Computed values

1. ordered Sc0.5In0.5N (space group R-3m, No. 166): DFT (PBEsol) minimum optical phonon frequency ω_min at the Γ point (imaginary modes negative) 133.2 cm^-1
2. Co1 Fe1 Ni1 (space group I4mm, No. 107): SevenNet-0 (machine-learned potential) (remark: doubtful: it relaxed to a cell whose proportions differ from the given one's by over 8%) minimum optical phonon frequency ω_min at the Γ point (imaginary modes negative) 128.3 cm^-1